crystal  symmetry  functional  formation energy [eV per atom]
Zr₄FeCa₄Ge₇O₂₈  P1  r2SCAN  -2.62